Calculations on beryllium tungstate (BeWO4) (F-43m, #216) with DFT-HSE06 yield a calculated min. direct gap of 6.72 eV, a calculated band gap with SOC of 6.36 eV, a ρ of 3.60 g/cm³ and a signed distance to the hull of all other phases (positive above) of -6 meV per atom.
Calculations on the SnBaTeO6(11-22) surface (P312, #149) with DFT-r2SCAN yield an E_surf of 0.92 J/m2.
Calculations on the CrVO4H2(010) surface (Pmn21, #31) with r2SCAN+rVV10 yield an E_surf of 1.72 J/m2.
With DFT-r2SCAN, we obtain for LiAl3O6H2 (R3m, #160) a ρ of 3.32 g/cm³, a signed distance to the hull of all other phases (positive above) of 25 meV per atom and an atomisation energy per atom of 5.47 eV/atom.
Calculations on TaNbC2 (R-3m) with DFT-r2SCAN yield a rigidity modulus of 224 GPa and an E of 547 GPa.
With r2SCAN+D4, we obtain for GeNbTe3 (P3m1) (remark: the magnetic order is undecided) a maximum magnetic moment on an individual atom of 0.50 μ_B, a μ0M of 0.00 T, a Fermi-level spin polarization magnitude of 0.00 % and an energy by which FM order is favored over the best competing order of -1 meV per magnetic atom.
Calculations on YNi4In3O14 (R-3m) (temperature: 300, mass of: In, mass: 204.4) with Boltzmann equation in r2SCAN+U, with In's mass set to 204.4 yield a directionally averaged κL at 300 K from the r2SCAN+U phonon BTE with one element's mass altered of 4.05 W m⁻¹ K⁻¹, a lattice thermal conductivity along the most conductive direction at 300 K from the Boltzmann transport equation (r2SCAN+U, atomic mass of one element changed) of 4.57 W m⁻¹ K⁻¹, a lowest directional κL at 300 K (r2SCAN+U, phonon BTE, one element's mass altered) of 3.79 W m⁻¹ K⁻¹, a ratio of highest to lowest directional lattice thermal conductivity at 300 K from the Boltzmann transport equation with r2SCAN+U and a modified atomic mass for one element of 1.20, an average isotopically pure lattice thermal conductivity at 300 K (BTE, r2SCAN+U, atomic mass of one element modified) of 4.07 W m⁻¹ K⁻¹ and a mean fractional linewidth ⟨Γ/ω⟩ at T = 300 K from the phonon BTE (r2SCAN+U, one element assigned a different mass) of 1.95 %.
With Boltzmann equation in PET-MAD, on a structure that the potential relaxed and DFT didn't, we obtain for In14O15 (Cm, #8) (temperature: 300) a coherence fraction κC/κL at 300 K (MLIP, BTE) of 23.54 %, a four-phonon scattering fraction for heat-carrying phonons at 300 K (BTE, MLIP) of 16.6 %, a phonon mean free path at 50% cumulative lattice thermal conductivity at 300 K (BTE, machine-learning potential) of 19.5 nm, an a-axis lattice thermal conductivity at 300 K (BTE, machine-learned potential) of 3.77 W m⁻¹ K⁻¹, a lattice contribution to the thermal conductivity along b at 300 K (Boltzmann transport, ML interatomic potential) of 1.37 W m⁻¹ K⁻¹ and a κL along c at 300 K (MLIP-BTE) of 4.05 W m⁻¹ K⁻¹.
With DFT-r2SCAN, we obtain for La3ZnTiS7 (P63) (gap: HSE06, wavelength: 589, thickness: 30) a calculated Kane parameter Ep for the transition across the lowest direct bandgap of 0.01 eV.
With rev-vdW-DF2, we obtain for BiAgZr (P4/nmm, #129) a rigidity modulus of 16.2 GPa and an E of 45.9 GPa.
Calculations on Cd2CuSe2I (P3m1, #156) with DFT-r2SCAN yield a ρ of 5.55 g/cm³, a signed distance to the hull of all other phases (positive above) of 42 meV per atom and an atomisation energy per atom of 2.62 eV/atom.
With r2SCAN+rVV10, we obtain for CdHg3Br8 (R-3m, #166) a bulk modulus B0 of 19 GPa.
With r2SCAN+rVV10, we obtain for BiSbSe3 (R3m, #160) a ρ of 6.67 g/cm³, a signed distance to the hull of all other phases (positive above) of 13 meV per atom and an atomisation energy per atom of 3.02 eV/atom.
Calculations on CsCl-type InPd with r2SCAN+rVV10 yield a magnetic moment per atom of 0.00 Bohr magnetons per atom.
With r2SCAN+rVV10, we obtain for In2TlRbTeSe3 (C2, #5) an atomic volume of 30.2 Å³/atom.
With HSE06+D3, we obtain for NiPtS2Br2 (P-3m1) (temperature: 300) a four-phonon scattering rate normalized to the total rate for heat-carrying phonons at 300 K (BTE at the HSE06 level) of 8.7 % and a Λ at κ_cum/κL = 0.5 (HSE06 phonon BTE, 300 K) of 105.6 nm.